{"formula": "gaseous AsO2(OH)⁻", "case": "doublet, anion of: hydroxodioxoarsenic", "xc": "ωB97X-D3(BJ)", "highest Hirshfeld spin population ρ_spin of an individual monatomic O ligand on the central As": 0.26, "Hirshfeld spin density on the hydroxide ligand": 0.09}